Calculated properties

Task: estimate the r2SCAN+rVV10 shifted to the HSE06 gap result for C$_{20}$H$_{12}$N$_{2}$O$_{4}$Pb (P-1, #2).
Answer: photon energy hν at the 1 per micron onset of direct absorption 3.94 eV, theoretical optical absorption onset relative to E$_{g}$ 0.52 eV, photon energy hν at the 10 per micron onset of direct absorption 4.11 eV, α$_{dir}$(589 nm) 0.00 per μm and ideal PCE at 0.5 μm absorber thickness (direct transitions only) 0.4 %

Task: estimate the r2SCAN+rVV10 shifted to the HSE06 gap result for C$_{28}$H$_{22}$Cl$_{2}$CuN$_{6}$O$_{2}$S$_{2}$ (P-1, #2).
Answer: photon energy hν at the 1 per micron onset of direct absorption 3.51 eV, theoretical optical absorption onset relative to E$_{g}$ 0.19 eV, photon energy hν at the 10 per micron onset of direct absorption 4.39 eV, α$_{dir}$(589 nm) 0.00 per μm and ideal PCE at 0.5 μm absorber thickness (direct transitions only) 1.1 %

Q: What does r2SCAN shifted to the HSE06 gap give for Na$_{2}$CaPaF$_{8}$ (I-4m2, #119)?
A: The photon energy hν at the 1 per micron onset of direct absorption is 5.39 eV, the theoretical optical absorption onset relative to E$_{g}$ is 2.19 eV, the photon energy hν at the 10 per micron onset of direct absorption is 8.94 eV, the α$_{dir}$(589 nm) is 0.00 per μm and the ideal PCE at 0.5 μm absorber thickness (direct transitions only) is 0.1 %.

Task: estimate the r2SCAN shifted to the HSE06 gap result for Li$_{2}$CaHfF$_{8}$ (I-4, #82).
Answer: photon energy hν at the 1 per micron onset of direct absorption 9.53 eV, theoretical optical absorption onset relative to E$_{g}$ 0.06 eV, photon energy hν at the 10 per micron onset of direct absorption 9.91 eV, α$_{dir}$(589 nm) 0.00 per μm and ideal PCE at 0.5 μm absorber thickness (direct transitions only) 0.0 %

Q: What does r2SCAN+rVV10 shifted to the HSE06 gap give for Rb2Ag2MgCl6 (R-3m)?
A: The photon energy hν at the 1 per micron onset of direct absorption is 4.14 eV, the theoretical optical absorption onset relative to E$_{g}$ is 0.07 eV, the photon energy hν at the 10 per micron onset of direct absorption is 5.38 eV, the α$_{dir}$(589 nm) is 0.00 per μm and the ideal PCE at 0.5 μm absorber thickness (direct transitions only) is 0.0 %.

Q: What does r2SCAN shifted to the HSE06 gap give for PmPuO4 (R-3m) (remark: 4f levels left out)?
A: The photon energy hν at the 1 per micron onset of direct absorption is 2.92 eV, the theoretical optical absorption onset relative to E$_{g}$ is 0.35 eV, the photon energy hν at the 10 per micron onset of direct absorption is 3.14 eV, the α$_{dir}$(589 nm) is 0.00 per μm and the ideal PCE at 0.5 μm absorber thickness (direct transitions only) is 5.1 %.

Q: What does r2SCAN+rVV10 shifted to the HSE06 gap give for Cs$_{2}$Au$_{2}$SnS$_{4}$ (Fddd, #70)?
A: The photon energy hν at the 1 per micron onset of direct absorption is 3.29 eV, the theoretical optical absorption onset relative to E$_{g}$ is 0.29 eV, the photon energy hν at the 10 per micron onset of direct absorption is 3.52 eV, the α$_{dir}$(589 nm) is 0.00 per μm and the ideal PCE at 0.5 μm absorber thickness (direct transitions only) is 2.2 %.

Q: What does r2SCAN+rVV10 shifted to the HSE06 gap give for C$_{5}$H$_{4}$Br$_{2}$CuN (P2$_{1}$/c, #14)?
A: The photon energy hν at the 1 per micron onset of direct absorption is 3.16 eV, the theoretical optical absorption onset relative to E$_{g}$ is 0.29 eV, the photon energy hν at the 10 per micron onset of direct absorption is 3.53 eV, the α$_{dir}$(589 nm) is 0.00 per μm and the ideal PCE at 0.5 μm absorber thickness (direct transitions only) is 2.7 %.

Q: What does r2SCAN shifted to the HSE06 gap give for BaSn$_{2}$F$_{6}$ (C2/c, #15)?
A: The photon energy hν at the 1 per micron onset of direct absorption is 4.66 eV, the theoretical optical absorption onset relative to E$_{g}$ is 0.35 eV, the photon energy hν at the 10 per micron onset of direct absorption is 4.74 eV, the α$_{dir}$(589 nm) is 0.00 per μm and the ideal PCE at 0.5 μm absorber thickness (direct transitions only) is 0.0 %.

Task: estimate the r2SCAN shifted to the HSE06 gap result for Cs$_{2}$AgF$_{3}$ (C2/c, #15).
Answer: photon energy hν at the 1 per micron onset of direct absorption 5.10 eV, theoretical optical absorption onset relative to E$_{g}$ 0.74 eV, photon energy hν at the 10 per micron onset of direct absorption 6.53 eV, α$_{dir}$(589 nm) 0.00 per μm and ideal PCE at 0.5 μm absorber thickness (direct transitions only) 0.0 %

Q: What does r2SCAN+rVV10 shifted to the HSE06 gap give for CsRbNaCl$_{3}$ (P2$_{1}$/m, #11)?
A: The photon energy hν at the 1 per micron onset of direct absorption is 6.18 eV, the theoretical optical absorption onset relative to E$_{g}$ is 0.18 eV, the photon energy hν at the 10 per micron onset of direct absorption is 7.12 eV, the α$_{dir}$(589 nm) is 0.00 per μm and the ideal PCE at 0.5 μm absorber thickness (direct transitions only) is 0.0 %.

Task: estimate the r2SCAN shifted to the HSE06 gap result for YOF (yttrium oxide fluoride) (Pbca, #61).
Answer: photon energy hν at the 1 per micron onset of direct absorption 6.97 eV, theoretical optical absorption onset relative to E$_{g}$ 0.34 eV, photon energy hν at the 10 per micron onset of direct absorption 7.40 eV, α$_{dir}$(589 nm) 0.00 per μm and ideal PCE at 0.5 μm absorber thickness (direct transitions only) 0.0 %

Task: estimate the r2SCAN+rVV10 shifted to the HSE06 gap result for C$_{12}$H$_{14}$O$_{4}$S$_{3}$ (P-1, #2).
Answer: photon energy hν at the 1 per micron onset of direct absorption 3.47 eV, theoretical optical absorption onset relative to E$_{g}$ 0.07 eV, photon energy hν at the 10 per micron onset of direct absorption 3.48 eV, α$_{dir}$(589 nm) 0.00 per μm and ideal PCE at 0.5 μm absorber thickness (direct transitions only) 1.4 %

Task: estimate the r2SCAN shifted to the HSE06 gap result for Rb$_{2}$SrAs$_{2}$O$_{7}$ (C2/c, #15).
Answer: photon energy hν at the 1 per micron onset of direct absorption 6.16 eV, theoretical optical absorption onset relative to E$_{g}$ 0.58 eV, photon energy hν at the 10 per micron onset of direct absorption 6.81 eV, α$_{dir}$(589 nm) 0.00 per μm and ideal PCE at 0.5 μm absorber thickness (direct transitions only) 0.0 %

Q: What does r2SCAN+rVV10 shifted to the HSE06 gap give for C$_{24}$H$_{20}$N$_{2}$O$_{10}$Pb$_{2}$ (P-1, #2)?
A: The photon energy hν at the 1 per micron onset of direct absorption is 4.67 eV, the theoretical optical absorption onset relative to E$_{g}$ is 0.09 eV, the photon energy hν at the 10 per micron onset of direct absorption is 4.79 eV, the α$_{dir}$(589 nm) is 0.00 per μm and the ideal PCE at 0.5 μm absorber thickness (direct transitions only) is 0.0 %.

Task: estimate the r2SCAN shifted to the HSE06 gap result for Ca$_{2}$NpO$_{5}$ (Cmcm, #63).
Answer: photon energy hν at the 1 per micron onset of direct absorption 3.99 eV, theoretical optical absorption onset relative to E$_{g}$ 0.10 eV, photon energy hν at the 10 per micron onset of direct absorption 5.11 eV, α$_{dir}$(589 nm) 0.00 per μm and ideal PCE at 0.5 μm absorber thickness (direct transitions only) 0.0 %